Calculated properties

Within r2SCAN+rVV10, the etch step (*Si)(*SiH)SiCl2 → the surface without it + SiCl2(g) (SiCl2 leaving; once the site has reacted with 1 HCl) on Si(110) surface with each topmost Si atom bonded to one H atom (1.25 nm² cell) (remark: its k-points omit Γ, so the gap may be too wide) is found to have a lowest unoccupied energy level of the slab relative to vacuum after the reaction step and removal of any gaseous product of -3.47 eV.